First-principles data

1. Pt2NiSn in P4/mmm, No. 123: r²SCAN mean Bader effective charge Q_B of Pt -0.65 e, mean Bader effective charge Q_B of Ni 0.22 e, mean Bader effective charge Q_B of Sn 1.08 e
2. Ca6Pd5Zn in Immm: r²SCAN ε′(633 nm) -11, imaginary permittivity ε″ at 633 nm 7.8
3. Ba3Ce2ZrAs6 in C2/m, No. 12: r2SCAN+rVV10 heat of formation -1.43 eV atom⁻¹
4. BiCu3Mn4O12 in Im-3: r2SCAN+U saturation magnetization 0.60 T, spin polarization of the density of states at the Fermi level 100 %
5. C6H7BrO4 in P21, No. 4: r2SCAN+rVV10 electron effective mass m* 12.00 m_e
6. Mn(N2H4)(SO4) in Pccn: r²SCAN B/G ratio 1.61, P-wave velocity V_P 5.09 km s⁻¹, v_t 2.97 km s⁻¹, average acoustic velocity 3.29 km s⁻¹, T_D 463 K, minimum lattice thermal conductivity κ_min 1.4 W m⁻¹ K⁻¹
7. La2AgSi2 in P4/mbm, No. 127: r²SCAN 450 nm reflectance 50 %, 550 nm reflectance 47 %, 633 nm reflectance 47 %, 650 nm reflectance 46 %
8. strontium tungstate in Cmc21, No. 36: r2SCAN shifted to the HSE06 gap long-wavelength refractive index 2.14, high-frequency dielectric constant 4.58, refractive index at 589 nm 2.21, Δn(λ → ∞) 0.036, Δn(589 nm) 0.035, Abbe number 21 [observed: SrWO4 (I41/a): refractive index 1.8618 (at 589 nm, in the basal plane)]
9. TlZn(SO4)Cl in P21/c: HSE06 theoretical minimum direct energy gap 5.71 eV, theoretical SOC-corrected band gap 5.49 eV, theoretical direct gap E_g,dir with spin-orbit coupling included 5.49 eV
10. GaTa2V2Se8 in Imm2: r²SCAN average spin moment m_s per V site including the moments it induces 2.46 μB
11. TlTe2O6 in Fd-3m: r²SCAN highest NQR transition frequency for O 2.77 MHz
12. C26H30O19 in C2, No. 5: r2SCAN+rVV10 nearest-neighbour bond length d(H–O) 0.97 Å, nearest-neighbour bond length d(C–H) 1.08 Å, nearest-neighbour bond length d(C–O) 1.23 Å, closest C–C contact distance 1.39 Å